First-principles data

Calculations on InPO4 [I41/amd] with r2SCAN meta-GGA yield a root-mean-square displacement of In along one axis at 298 K of 0.066 Å, a root-mean-square displacement of P along one axis at 298 K of 0.063 Å and a root-mean-square displacement of O along one axis at 298 K of 0.086 Å.